According to r2SCAN+rVV10, BHf2N (#63) has a density of 13.01 g/cm³, an energy above competing phases of 62 meV/atom, a cohesive energy of 7.52 eV/atom and a states at Fermi level of 0.24 per eV per atom.